{"compound": "NaBiS2", "space_group": "C2/c, #15", "method": "DFT-r2SCAN", "formation energy [eV per atom]": -0.86}
{"compound": "TlRhO2(OH)2", "space_group": "Pc, #7", "method": "DFT-HSE06", "calculated E_gap [eV]": 1.83}
{"compound": "BiRu3O9", "space_group": "R-3, #148", "method": "r2SCAN+rVV10", "density [g/cm^3]": 6.62, "formation energy with respect to competing phases [meV atom⁻¹]": 38, "cohesive energy [eV per atom]": 4.83}
{"compound": "Zr2N2Te", "space_group": "P63/mmc", "method": "r2SCAN+rVV10", "volume per atom [Å^3/atom]": 16.6}
{"compound": "TlScZr2Se6", "space_group": "P-31m", "method": "DFT-HSE06", "calculated minimum direct energy gap [eV]": 2.09, "calculated band gap with SOC [eV]": 1.17}
{"compound": "ZnBe3O4", "space_group": "I-42m, #121", "method": "DFT-r2SCAN", "volume per atom [Å^3/atom]": 7.9}
{"compound": "HgCd3", "space_group": "P63/mmc, #194", "method": "r2SCAN+rVV10, for its lowest face", "E_surf [J/m²]": 0.47, "Φ [eV]": 3.94}
{"compound": "AlMo(PO4)3", "space_group": "R-3", "system": "interstitial Ag", "method": "DFT-r2SCAN", "remark": "may include the filling of a band", "interstitial silver binding energy [eV]": 0.28}
{"compound": "Al12Zr35N25", "space_group": "C2/m, #12", "method": "DFT-PBEsol", "formation energy [eV per atom]": -1.50}
{"compound": "Ti6Ga2C3Bi2", "space_group": "P-3m1, #164", "method": "r2SCAN+rVV10, with faces that a learned potential relaxed and DFT didn't", "energy of formation of a 5 nm nanocrystal based on surface slabs optimised with an ML potential instead of DFT [eV per atom]": -0.614}
{"compound": "Ba9V4Sb2O24", "space_group": "P-3m1", "system": "neutral O vacancy, O-rich", "method": "DFT-r2SCAN", "E_form [eV]": 1.98}
{"compound": "Ti7Ge16OsO48 (110) surface", "space_group": "P2, #3", "method": "DFT-r2SCAN", "surface energy γ [J/m²]": 0.72}
{"compound": "RbBa2ReO6", "space_group": "P21/c", "method": "DFT-r2SCAN", "calculated E_gap [eV]": 2.44}
{"compound": "CuNiVO4", "space_group": "P-1", "method": "r2SCAN+U", "largest atom-resolved magnetic moment [μ_B]": 1.68, "μ_0M [T]": 0.00, "ferromagnetic stabilization energy relative to the lowest competing magnetic order [meV per magnetic atom]": -29}
{"compound": "WTe2", "space_group": "C2/m, #12", "measured": "WTe2 (Pmn21): density 9.4 g/cm³", "method": "r2SCAN+rVV10", "density [g/cm^3]": 9.17, "formation energy with respect to competing phases [meV atom⁻¹]": -69, "cohesive energy [eV per atom]": 4.55, "electronic density of states at the Fermi level N(E_F) [per eV per atom]": 0.15}
{"compound": "TiTa2N2", "space_group": "R-3m, #166", "method": "DFT-r2SCAN", "volume per atom [Å^3/atom]": 11.8}
{"compound": "KSbO3-type La3Ir3O11 (110) surface", "method": "DFT-r2SCAN", "r2SCAN energy change on adsorption of H2 without dissociation [eV]": -0.80}
{"compound": "ZrNbSi", "space_group": "I4/mmm, #139", "method": "DFT-r2SCAN", "volume per atom [Å^3/atom]": 18.1}
{"compound": "NbSi2P4", "space_group": "P63/mmc, #194", "method": "DFT-r2SCAN", "volume per atom [Å^3/atom]": 19.9}
{"compound": "Y2HgMn4Te4O24", "space_group": "P-1", "method": "r2SCAN+U", "G-modulus [GPa]": 36, "modulus of elasticity in tension [GPa]": 98}
{"compound": "Ta3Re3N (110) surface", "space_group": "Fd-3m, #227", "method": "DFT-r2SCAN", "surface energy γ [J/m²]": 2.88}
{"compound": "YPd5Hg2", "space_group": "I4/mmm, #139", "method": "DFT-r2SCAN", "density [g/cm^3]": 12.16, "formation energy with respect to competing phases [meV atom⁻¹]": 31, "cohesive energy [eV per atom]": 3.72, "electronic density of states at the Fermi level N(E_F) [per eV per atom]": 0.41}
{"compound": "Pt4AlSnGe2 (100) surface", "space_group": "Cmc21, #36", "method": "DFT-r2SCAN", "surface energy γ [J/m²]": 1.14}
{"compound": "LaMoO5", "space_group": "P-1", "method": "DFT-r2SCAN", "density [g/cm^3]": 5.69, "formation energy with respect to competing phases [meV atom⁻¹]": 78, "cohesive energy [eV per atom]": 6.01}
{"compound": "RbY3F10", "space_group": "Fm-3m", "system": "(111) surface", "method": "band alignment in G0W0 (on r2SCAN's bands)", "G0W0 ionization potential of the most stable surface [eV]": 11.31, "EA (G0W0, most stable surface) [eV]": 0.05}
{"compound": "CaOs2Ge2", "space_group": "I4/mmm", "method": "DFT-PBEsol", "G-modulus [GPa]": 55, "modulus of elasticity in tension [GPa]": 146}
{"compound": "BaCoGeO", "space_group": "P4/nmm, #129", "method": "r2SCAN+rVV10", "largest atom-resolved magnetic moment [μ_B]": 0.29, "μ_0M [T]": 0.00, "modulus of the electron spin polarization P(E_F) [%]": 0.00, "ferromagnetic stabilization energy relative to the lowest competing magnetic order [meV per magnetic atom]": -50}
{"compound": "Fe4GeTe", "space_group": "P-62m", "method": "DFT-r2SCAN", "volume per atom [Å^3/atom]": 16.7}
{"compound": "YBiO3", "space_group": "Pnma, #62", "method": "DFT-r2SCAN", "volume per atom [Å^3/atom]": 15.1}
{"compound": "RbHfAsS", "space_group": "P21/m, #11", "method": "DFT-r2SCAN", "net spin moment [Bohr magnetons per atom]": 0.00}
{"compound": "CsAcTe2", "space_group": "P63/mmc, #194", "method": "r2SCAN+rVV10", "net spin moment [Bohr magnetons per atom]": 0.00}
{"compound": "La3Rh2O7 (010) surface", "space_group": "Cmc21, #36", "method": "DFT-r2SCAN", "surface energy γ [J/m²]": 0.92}